formula, case, method, remark, result
"GaN (hexagonal, P63mc) with 6.25% Ge occupancy on the N site (2.7×10²¹ cm⁻³)", "periodic neutral impurities, r2SCAN lattice of the undoped host, spin-orbit coupling neglected", TASK on r²SCAN geometries, not checked against measurements; the valence band edge is ill-defined, calculated mean energy of the second-lowest minority-spin impurity band in the gap (above the valence band edge) 1.11 eV; calculated bottom of the second-lowest minority-spin impurity band in the gap (above the valence band edge) 0.83 eV; calculated top of the second-lowest minority-spin impurity band in the gap (above the valence band edge) 2.39 eV; filling of the second-lowest minority-spin impurity band in the gap 83 %; share on Ge of the second-lowest minority-spin impurity band in the gap 32 %; fraction of the second-lowest minority-spin in-gap impurity band localized on the neighbors of Ge 27 %
the reaction CC(O)CHC(C)O* → CC(O)CHCO* + C* on Mo(111), -, r²SCAN+rVV10//rev-vdW-DF2, not checked against measurements, reaction energy at infinite separation of the adsorbed species -0.16 eV